DFT results

Compound & Space group & Functional & Result \\
\hline
Sr2Pt4CuP3 & P-4m2 & r²SCAN & average Bader volume of Sr 16.6 Å³; average Bader volume of Pt 21.2 Å³; average Bader volume of Cu 12.7 Å³; average Bader volume of P 16.3 Å³ \\
hexagonal ZrRhGa & P$\bar{6}$2m & r²SCAN & average imaginary part of the interband relative permittivity (800–2500 nm) 28 \\
tetragonal MoRu$_{4}$Al$_{3}$ & P4/mmm & r²SCAN & E$_{form}$ -0.63 eV atom⁻¹ \\
tetragonal AgIn$_{2}$PSe$_{2}$ & I$\bar{4}$m2 & GW (G0W0@r2SCAN) & Z factor at the valence band edge 0.72; quasiparticle residue at the bottom of the conduction band 0.75 \\
Cs2Li2PuO6 & R-3m & r2SCAN shifted to the HSE06 gap + spin-orbit coupling & long-wavelength refractive index 1.94; optical permittivity ε$_{opt}$ 3.75; index of refraction n for 589 nm light 2.06; Δn (long-wavelength limit) 0.012; birefringence (λ = 589 nm) 0.007; lowest photon energy with direct absorption coefficient α$_{dir}$ ≥ 1 μm⁻¹ 2.27 eV \\
Pd2GaSb & P21/c & r²SCAN & average Bader volume of Pd 18.3 Å³; average Bader volume of Ga 13.9 Å³; average Bader volume of Sb 21.1 Å³ \\
tetragonal La$_{2}$AgGa$_{7}$ & P$\bar{4}$m2 & r²SCAN & average Bader volume of La 23.3 Å³; average Bader volume of Ag 21.4 Å³; average Bader volume of Ga 19.4 Å³ \\
monoclinic Y$_{6}$GaTe$_{3}$S$_{2}$ & C2/m & r2SCAN+rVV10 & bulk modulus B 73 GPa \\
rhombohedral Rb$_{4}$PmAc$_{3}$O$_{8}$ & R$\bar{3}$m & r²SCAN & minimum Pm–O interatomic distance 2.44 angstrom; minimum Ac–O interatomic distance 2.52 angstrom; minimum Rb–O interatomic distance 3.00 angstrom \\
Tl4TeSe2 & Cmcm & r2SCAN+rVV10 & barycentre of the filled part of the Te 5p band referenced to the Fermi energy -2.41 eV; Se 4p electron count per atom (filled states) 4.5; barycentre of the filled part of the Se 4p band referenced to the Fermi energy -2.49 eV \\
monoclinic ditungsten trinitride & Cm & r²SCAN & 11 component of the elastic stiffness tensor in Voigt notation 594 GPa; 12 component of the elastic stiffness tensor in Voigt notation 167 GPa; 13 component of the elastic stiffness tensor in Voigt notation 144 GPa; 22 component of the elastic stiffness tensor in Voigt notation 605 GPa; 23 component of the elastic stiffness tensor in Voigt notation 123 GPa; 33 component of the elastic stiffness tensor in Voigt notation 523 GPa \\
Nb2W3Mo & Cmmm & r²SCAN & Nb 4d electron count per atom (filled states) 4.3; barycentre of the filled part of the Nb 4d band referenced to the Fermi energy -2.36 eV; W 5d electron count per atom (filled states) 4.9; barycentre of the filled part of the W 5d band referenced to the Fermi energy -2.36 eV; Mo 4d electron count per atom (filled states) 5.2; barycentre of the filled part of the Mo 4d band referenced to the Fermi energy -2.66 eV \\
monoclinic V$_{4}$W$_{2}$Zn$_{3}$C$_{3}$ & C2/c & r²SCAN & minimum V–C interatomic distance 2.00 angstrom; minimum W–C interatomic distance 2.07 angstrom; minimum V–Zn interatomic distance 2.71 angstrom \\
cubic Mg$_{4}$Ir$_{7}$Si$_{6}$ & Im$\bar{3}$m & r²SCAN & electric field gradient (EFG) V$_{zz}$ at magnesium nuclei 3.00 ×10²¹ V/m²; Mg-site field-gradient asymmetry parameter 0.00; magnitude of the Mg quadrupole coupling constant 14.5 MHz; maximum magnesium nuclear quadrupole resonance (NQR) frequency 4.34 MHz; electric field gradient (EFG) V$_{zz}$ at silicon nuclei -1.43 ×10²¹ V/m²; Si-site field-gradient asymmetry parameter 0.00 \\
orthorhombic Ni$_{3}$GeAs & Pmmn & r²SCAN & interband part of Im ε(ω) at a photon energy of 3 eV 9.8; interband part of Im ε(ω) at a photon energy of 5 eV 13 \\
Zn2InF8 & P-1 & r2SCAN + spin-orbit coupling & orbital moment per Zn atom for M ∥ [−0.62 1 0.27] 0.008 μB; orbital moment per Zn atom for M ∥ [1 0.05 0.53] 0.008 μB \\
tetragonal AgPuTe$_{2}$ & P$\bar{4}$2$_{1}$m & r2SCAN+rVV10 & electron density-of-states effective mass 6.1 m_e; N$_{c}$ at 300 K 3.8e+20 cm^-3; energy separation to the next conduction band of the same spin 0.00 eV; energy separation to the opposite-spin conduction band minimum 0.87 eV; hole effective mass m$_{p}$* 0.90 m_e; hole DOS effective mass 1.8 m_e \\
monoclinic FrSeO$_{2}$F & P2$_{1}$/m & r²SCAN & ΔE$_{hull}$ 0.0 meV per atom; density ρ 4.85 g cm⁻³; ΔH$_{f}$ (incl. SOC) -1.622 eV atom⁻¹ \\
orthorhombic PdSnTe & Pbca & r²SCAN & partial DOS of Pd 4d states at E$_{F}$ per eV and Pd atom 0.099; partial DOS of Sn 5s states at E$_{F}$ per eV and Sn atom 0.042; partial DOS of Sn 5p states at E$_{F}$ per eV and Sn atom 0.076; partial DOS of Te 5s states at E$_{F}$ per eV and Te atom 0.009; partial DOS of Te 5p states at E$_{F}$ per eV and Te atom 0.23 \\
tetragonal LaAcCuO$_{4}$ & I4mm & r2SCAN shifted to the HSE06 gap & long-wavelength refractive index 2.18; optical permittivity ε$_{opt}$ 4.75; index of refraction n for 589 nm light 2.27; Δn (long-wavelength limit) 0.221; birefringence (λ = 589 nm) 0.308; Abbe number (ν$_{d}$) 15 \\
orthorhombic Ba$_{2}$Rh$_{5}$B$_{4}$ & Fmmm & r²SCAN & optical reflectivity R at 450 nm 40 %; optical reflectivity R at 550 nm 43 %; optical reflectivity R at 633 nm 48 %; optical reflectivity R at 650 nm 48 % \\
tetragonal Au$_{5}$Zn$_{4}$In & P4/mmm & r²SCAN & real part ε$_{1}$ of the complex permittivity for 633 nm light -21; imaginary part of the dielectric function at 633 nm 21 \\
orthorhombic ordered Hf$_{0.5}$Ti$_{0.5}$Ge$_{2}$ & Amm2 & r²SCAN & C$_{abs}$/V of a small sphere in water (400–700 nm) 9.3 μm²/μm³; C$_{abs}$/V of a small sphere in water (700–1350 nm) 3.6 μm²/μm³ \\
rhombohedral Na$_{6}$InF$_{12}$ & R$\bar{3}$ & r2SCAN shifted to the HSE06 gap & lowest photon energy with direct absorption coefficient α$_{dir}$ ≥ 1 μm⁻¹ 3.68 eV; calculated absorption onset relative to the band gap 0.57 eV; lowest photon energy with direct absorption coefficient α$_{dir}$ ≥ 10 μm⁻¹ 4.04 eV; direct absorption coefficient at 589 nm 0.00 per μm; ideal solar conversion efficiency of a 0.5 micron thick PV cell without phonon-assisted absorption 1.1 % \\